LAK on r²SCAN geometries gives an O atom (bonded to 2 In and 1 Ga; 3.19 Å from the defect) at interstitial H (charge -1; as H on metal; nearest metals In at 1.7 Å, In at 3.0 Å, Ga at 3.2 Å, In at 3.3 Å and Zn at 3.6 Å) in amorphous InGaZnO4 of low density (4.75 g/cm³) (remark: such values missed their lab check; a learned potential made the glass; usually not the lowest form at this charge) a ¹⁷O quadrupole coupling constant (C_Q) of 5.73 MHz.